crystal	system	functional	remark	potential energy relative to the slab at rest and the projectile at infinity [eV]
pristine molybdenum (110) surface	one impact of a neutral 25 eV Cl atom, incident along the normal, on a line that passes 0.87 Å from Mo at the top and 0.84 Å from Mo 2.1 Å below the top, slab at 0 K, at the moment of the greatest force on the projectile	RPBE on r2SCAN geometries	not checked against measurements; one trajectory, not a mean	12.09
surface-fluorinated monoclinic HfO$_2$($\bar{1}$11) (F areal density 18.3 nm⁻²)	one impact of a neutral 15 eV Ar atom, incident along the normal, on a line that passes 1.14 Å from F 1.0 Å above the top and 1.30 Å from Hf 0.5 Å below the top, slab at 0 K, at the moment of the greatest force on the projectile	RPBE on r2SCAN geometries	not checked against measurements; one trajectory, not a mean	4.40
rearranged amorphous Si$_3$N$_4$ with NH$_2$ and NH groups	one impact of a neutral 15 eV Ar atom, incident along the normal, aimed at a point 0.1 Å from the middle of the widest gap between the top atoms, on a line that passes 1.87 Å from H 2.1 Å below the top and 0.54 Å from N 3.1 Å below the top, slab at 0 K, at the moment of the greatest force on the projectile	PBEsol on r2SCAN geometries	not checked against measurements; one trajectory, not a mean; a learned potential made the glass	5.70
graphite(0001) slab	one impact of a neutral 14 eV Ar atom, incident axis tilted 45° from the surface normal, two top-layer C atoms 1.42 and 0.43 Å off axis, slab T = 0 K, at the time step of largest force on the projectile	PBEsol on r2SCAN geometries	not checked against measurements; one trajectory, not a mean	3.92
bare (100) face of Si with tilted dimers in p(2×2) periodicity	one impact of a neutral 5 eV Cl atom, incident along the normal, on a line that passes 1.79 Å from Si at the top and 0.84 Å from Si 1.4 Å below the top, slab at 0 K, at the moment of the greatest force on the projectile	RPBE on r2SCAN geometries	not checked against measurements; one trajectory, not a mean	0.18
pristine tungsten (100) surface	one impact of a neutral 25 eV He atom, incident along the normal, on a line that passes 1.46 Å from W at the top and 1.59 Å from W at the top, slab at 0 K, at the moment of the greatest force on the projectile	RPBE on r2SCAN geometries	not checked against measurements; one trajectory, not a mean	21.54
monolayer of MoS2	one impact of a neutral 5 eV H atom, incident along the normal, on a line that passes 1.44 Å from S at the top and 1.89 Å from S at the top, slab at 0 K, at the moment of the greatest force on the projectile	PBEsol on r2SCAN geometries	not checked against measurements; one trajectory, not a mean	0.17
pristine platinum (111) surface	one impact of a neutral 6.8 eV Xe atom, incident axis tilted 30° from the surface normal, two top-layer Pt atoms 1.91 and 0.58 Å off axis, slab T = 0 K, at the time step of largest force on the projectile	PBEsol on r2SCAN geometries	not checked against measurements; one trajectory, not a mean	2.94
amorphous SiO$_2$ with 1.4 free OH groups per nm²	one impact of a neutral 15 eV Ar atom, incident along the normal, aimed at a point 0.1 Å from the middle of the widest gap between the top atoms, on a line that passes 0.78 Å from O 3.4 Å below the top and 1.48 Å from Si 3.7 Å below the top, slab at 0 K, at the moment of the greatest force on the projectile	RPBE on r2SCAN geometries	not checked against measurements; one trajectory, not a mean; a learned potential made the glass	5.92
Si$_{0.5}$Ge$_{0.5}$(100)-p(2×2) (clean, buckled dimers)	one impact of a neutral 25 eV Ar atom, incident along the normal, aimed at a point 0.1 Å from the highest Si atom, on a line that passes 0.10 Å from Si 0.9 Å below the top and 1.97 Å from Ge 3.1 Å below the top, slab at 0 K, at the moment of the greatest force on the projectile	r²SCAN	not checked against measurements; one trajectory, not a mean	12.47
pristine copper (111) surface	one impact of a neutral 50 eV Ar atom, incident along the normal, aimed at a point 0.1 Å from the middle of the widest gap between the top atoms, on a line that passes 1.36 Å from Cu at the top and 1.47 Å from Cu at the top, slab at 0 K, at the moment of the greatest force on the projectile	PBEsol on r2SCAN geometries	not checked against measurements; one trajectory, not a mean	17.27